As measured, MgO (Fm-3m) has a surface energy of 1.2 J/m² (298 K). The (110) surface of MgO (Fm-3m) (9.0 Å film) was studied in DFT-PBE, where its surface formation energy equals 2.1 J/m^2. ordered GaP0.5As0.5(11-20) surface (#156) (5.9 Å film) was studied in DFT-PBEsol, where its surface formation energy equals 0.7 J/m^2. Within rev-vdW-DF2, the (100) surface of β-SrSi2 (I41/amd) (6.6 Å film) (remark: doubtful: it includes the strain energy of another functional's geometry) is found to have a surface formation energy of 1.0 J/m^2. NiCoGeSi(110) surface (#25) (4.5 Å film) was studied in DFT-PBE, where its surface formation energy equals 1.0 J/m^2.